compound; space group; method; remark; net magnetic moment [μB per atom]
Nb8C4Cl7; P3m1; r2SCAN+rVV10; -; 0.00
Sr3NaSiS3; P-42m; r2SCAN meta-GGA; -; 0.00
OsMg2Ca4O4; I4/mmm; r2SCAN+rVV10; the magnetic order is undecided; 0.02
TaHfGdO6; Pna21; HSE06 hybrid DFT; the magnetic order is undecided; 0.00
Hg2Nb; I4/mmm; optB86b-vdW; -; 0.00
Th7Ni2O12; Cmmm; r2SCAN meta-GGA; the magnetic order is undecided; 0.00
MgCs2Br4; I4/mmm; r2SCAN meta-GGA; -; 0.00
CuHg3Br7; R-3; r2SCAN+rVV10; -; 0.00
CuGeSiP3; Cm; r2SCAN meta-GGA; -; 0.00
La4SnO4Cl2; I4/mmm; r2SCAN+rVV10; -; 0.00
KBa8Cu8P8; R3m; r2SCAN+rVV10; -; 0.00
Zn3N2; R-3m; r2SCAN meta-GGA; -; 0.00
NiSrSi4O10; P4/ncc; HSE06 hybrid DFT; -; 0.12
NaAg2MgZnGa3S8; P2; r2SCAN meta-GGA; -; 0.00
ThCo4B; P6/mmm; r2SCAN meta-GGA; the magnetic order is undecided; 0.56
ThP2; Pnma; r2SCAN meta-GGA; -; 0.00
AgS16AsF6; C2/c; r2SCAN+rVV10; -; 0.00
Y3InSbAsTe2; R3m; r2SCAN meta-GGA; -; 0.00
Nb5Ti14O4N17; P3m1; r2SCAN meta-GGA; the magnetic order is undecided; 0.03
Sc4Na2S5; P-3m1; r2SCAN+rVV10; -; 0.00
AsS; Pbcn; r2SCAN+rVV10; -; 0.00
bcc W; -; r2SCAN meta-GGA; -; 0.00
Mg3YCa3LiSeS7; Pm; r2SCAN meta-GGA; -; 0.00
K3Na3Bi7Te14; Pm; r2SCAN+rVV10; -; 0.00